Computed values

compound	method	shortest bond from adsorbate C to surface Cu [Å]	longest C-C bond length within the adsorbate [Å]	C-H bond length within the adsorbate [Å]
CCHCC adsorbed on Cu(111)	rev-vdW-DF2	1.92	1.42	1.10